1. NaBeAs in Pnma: HSEsol formation energy -0.4 eV per atom
2. Y2MgO2Br4 in P21/m: r2SCAN meta-GGA magnetic moment 0.0 μB per atom
3. Mn2CoNi in P4/mmm: r2SCAN meta-GGA largest atomic moment 3.42 μB, size of the spin polarisation at Fermi level 78 %, lead of parallel spins over the best other order 125 meV per magnetic atom
4. NaGaSiS4 in I-4: HSEsol volume 24 Å³ per atom
5. KWSbO6 in Ima2: HSE06 hybrid DFT theoretical band gap 4.5 eV
6. Pb2CdBr6 in P-3: optB86b-vdW formation energy -0.9 eV per atom
7. barium aluminum sulfide in I-4: HSE06 hybrid DFT theoretical least direct gap 5.03 eV, density 2.86 g/cm³, energy above competing phases 66 meV/atom; vs observed: BaAl2S4 (cubic, Pa-3): band gap 4.1 eV
8. calcium metatantalate in Pmc2_1, gap: HSE06, wavelength: 589, thickness: 500: r²SCAN with independent particles and HSE06's gap, at 589 nm refractive index at 589 nm, if that lies below the direct gap 2.13, birefringence at 589 nm, if that lies below the direct gap 0.021
9. NbIrBe in Pnma: r2SCAN meta-GGA magnetic moment 0.0 μB per atom
10. ReFeP in P-62m: r2SCAN meta-GGA largest atomic moment 1.18 μB, magnetisation 0.00 T, size of the spin polarisation at Fermi level 0.0 %, lead of parallel spins over the best other order -40 meV per magnetic atom
11. CaMgCu2As2 in P-3m1: GGA-PBE formation energy -0.6 eV per atom
12. Sr2CaP2 in P3m1: LAK magnetic moment 0.0 μB per atom
13. LaAgPb in F-43m: GGA-PBE formation energy -0.5 eV per atom
14. NiPdO2 in R-3m: r2SCAN meta-GGA (remark: the magnetic order is undecided) magnetic moment 0.3 μB per atom
15. PBr6Cl11 in R3: r²SCAN+D3 density 2.85 g/cm³
16. Li10Zn2O7 in I-4m2: r2SCAN meta-GGA formation energy -1.9 eV per atom